Simulation summary

bare rutile TiO2(110), ordered monolayer of the phosphonic acid C11H26NO3P (R-PO(OH)2 → RPO3H* + H*, R = 11-aminoundecyl, H* on a surface anion), 2.61 molecules per nm², 1 per cell; rev-vdW-DF2 (remark: this kind of calculation missed its lab check; sensitive to the slab's thickness; such changes were mostly too negative); surface-dipole contribution to the work function change on coating (vacuum-level step, no band bending): -1.32 eV
bare Ni(111), ordered monolayer of the carboxylic acid C13H23F3O2 (R-COOH → RCOO* + ½ H2, R = 12,12,12-trifluorododecyl), 3.85 molecules per nm², 1 per cell; rev-vdW-DF2 (remark: this kind of calculation missed its lab check; such changes were mostly too negative); ΔΦ: -0.56 eV
Co(0001) (clean surface), ordered monolayer of the carboxylic acid C7H5F9O2 (R-COOH → RCOO* + ½ H2, R = 1H,1H,2H,2H-perfluorohexyl), coverage 3.17 molecules nm⁻², 1 per surface cell; optB88-vdW on rev-vdW-DF2 geometries (remark: this kind of calculation missed its lab check; such changes were mostly too negative; noisy by about 0.05 eV); ΔΦ: -0.18 eV
Al(111) (clean surface), ordered monolayer of the alkyne C6H10 (R-C≡CH → RCC* + ½ H2, R = butyl), coverage 4.15 molecules nm⁻², 2 per surface cell; r2SCAN+rVV10 on rev-vdW-DF2 geometries (remark: this kind of calculation missed its lab check; such changes were mostly too negative; a thicker slab binds a little more weakly); ΔΦ: -1.26 eV
Ta(110) (clean surface), ordered monolayer of the phosphonic acid C11H25O4P (R-PO(OH)2 → RPO3H* + ½ H2, R = 11-hydroxyundecyl), coverage 5.21 molecules nm⁻², 2 per surface cell; r2SCAN+rVV10 on rev-vdW-DF2 geometries (remark: this kind of calculation missed its lab check; such changes were mostly too negative); ΔΦ: -2.10 eV
Pt(111) (clean surface), ordered monolayer of the sulfonic acid C10H5F17O3S (R-SO3H → RSO3* + ½ H2, R = 1H,1H,2H,2H-perfluorodecyl), coverage 3.75 molecules nm⁻², 1 per surface cell; r2SCAN+rVV10 on rev-vdW-DF2 geometries (remark: this kind of calculation missed its lab check; such changes were mostly too negative; includes a rearrangement of the surface); ΔΦ: -0.54 eV
clean β-Ga2O3 (010) surface, ordered monolayer of the sulfonic acid C4H10O3S (R-SO3H → RSO3* + H*, R = butyl, H* on a surface anion), coverage 4.37 molecules nm⁻², 3 per surface cell; optB88-vdW on rev-vdW-DF2 geometries (remark: this kind of calculation missed its lab check; such changes were mostly too negative); surface-dipole contribution to the work function change on coating (vacuum-level step, no band bending): -1.15 eV
unmodified AlN (10-10) surface, ordered monolayer of the phosphonic acid C18H39O3P (R-PO(OH)2 → RPO3H* + H*, R = octadecyl, H* on a surface anion), coverage 2.59 molecules nm⁻², 2 per surface cell; BEEF-vdW on rev-vdW-DF2 geometries (remark: this kind of calculation missed its lab check; such changes were mostly too negative; protons moved, so the layer isn't quite the equation's product); surface-dipole contribution to the work function change on coating (vacuum-level step, no band bending): 1.22 eV
Si(111), with one OH on each top Si atom, ordered monolayer of the aminosilane C10H17NSi (O-H* + R-SiMe2(NMe2) → O-SiMe2R* + HNMe2, R = phenyl), 3.13 molecules per nm², 2 per cell; rev-vdW-DF2 (remark: this kind of calculation missed its lab check; such changes were mostly too negative; includes a rearrangement of the surface); surface-dipole contribution to the work function change on coating (vacuum-level step, no band bending): -0.30 eV
clean rutile SnO2(110), ordered monolayer of the phosphonic acid C12H27O3P (R-PO(OH)2 → RPO3H* + H*, R = dodecyl, H* on a surface anion), coverage 4.66 molecules nm⁻², 2 per surface cell; BEEF-vdW on rev-vdW-DF2 geometries (remark: this kind of calculation missed its lab check; sensitive to the slab's thickness; such changes were mostly too negative; not every molecule is bonded to the surface); surface-dipole contribution to the work function change on coating (vacuum-level step, no band bending): -2.03 eV
Pd(111) (clean surface), ordered monolayer of the thiol C6H6S (R-SH → RS* + ½ H2, R = phenyl), coverage 4.36 molecules nm⁻², 2 per surface cell; BEEF-vdW on rev-vdW-DF2 geometries (remark: this kind of calculation missed its lab check; r2SCAN+rVV10's magnetism here may be an artefact; such changes were mostly too negative); ΔΦ: -1.65 eV
bare α-Al2O3(1-102) slab, ordered monolayer of the carboxylic acid C13H26O2 (R-COOH → RCOO* + H*, R = dodecyl, H* on a surface anion), coverage 4.11 molecules nm⁻², 1 per surface cell; rev-vdW-DF2 (remark: this kind of calculation missed its lab check; such changes were mostly too negative); surface-dipole contribution to the work function change on coating (vacuum-level step, no band bending): -1.42 eV
Ag(111) (clean surface), ordered monolayer of the carboxylic acid C12H25NO2 (R-COOH → RCOO* + ½ H2, R = 11-aminoundecyl), coverage 3.97 molecules nm⁻², 2 per surface cell; BEEF-vdW on rev-vdW-DF2 geometries (remark: this kind of calculation missed its lab check; such changes were mostly too negative); ΔΦ: -0.73 eV
clean wurtzite ZnO(10-10) slab, ordered monolayer of the alcohol C4H10O (R-OH → RO* + H*, R = butyl, H* on a surface anion), coverage 2.98 molecules nm⁻², 1 per surface cell; r2SCAN+rVV10 on rev-vdW-DF2 geometries (remark: this kind of calculation missed its lab check; such changes were mostly too negative); surface-dipole contribution to the work function change on coating (vacuum-level step, no band bending): -0.43 eV
bare Nb(110), ordered monolayer of the thiol C10H5F17S (R-SH → RS* + ½ H2, R = 1H,1H,2H,2H-perfluorodecyl), 3.72 molecules per nm², 2 per cell; rev-vdW-DF2 (remark: this kind of calculation missed its lab check; such changes were mostly too negative); ΔΦ: 0.14 eV
unmodified GaN (10-10) surface, ordered monolayer of the carboxylic acid C5H10O2 (R-COOH → RCOO* + H*, R = butyl, H* on a surface anion), coverage 3.04 molecules nm⁻², 1 per surface cell; optB88-vdW on rev-vdW-DF2 geometries (remark: this kind of calculation missed its lab check; such changes were mostly too negative); surface-dipole contribution to the work function change on coating (vacuum-level step, no band bending): -1.36 eV